Compound  Symmetry  Case  Theory  Remark  Result
rhombohedral CaCl2  R-3m, no. 166  -  PET-MAD-S 1.6+D3(BJ) (machine-learned potential)  -  ω_max(Γ) of the simulation cell 303.3 cm^-1
orthorhombic ordered GdCoSi2.5Ge0.5  Amm2, no. 38  -  DFT-HSE06  -  N(E) within ~0.2 eV of EF 0.220 states/eV per atom; degree of spin polarisation around EF 0.11 %; maximum atom-resolved spin moment 7.076 μB
rhombohedral NaGeP  R3m, no. 160  -  N12  -  ΔHf -0.24 eV atom⁻¹
hexagonal PtNiGa  P63/mmc, no. 194  -  DFT-PBEsol  without LO-TO splitting  highest phonon wavenumber at q = 0 (without LO–TO splitting) 266 cm^-1
CsSnGaF6  P1  -3.6% uniaxial strain along [001], other dimensions held  PET-MAD-S 1.6+D3(BJ) (machine-learned potential)  doubtful: this method may have relaxed the cell to another structure than the given one  wavenumber of the lowest-lying optical phonon at the Brillouin zone centre (negative if imaginary) 38.98 cm^-1
orthorhombic Ga3BP4  Amm2, no. 38  -  PET-OMat-S (machine-learned potential)  -  volume per atom 18.4 Å³ per atom
orthorhombic TiSi4C5  Imm2, no. 44  -  GFN1-xTB (tight binding)  doubtful  directionally averaged hole effective mass (harmonic mean) 1.470 mₑ
tetragonal Ru2CoPtNi2Al6  I4mm, no. 107  -  DFT-PBEsol  -  bulk modulus 193 GPa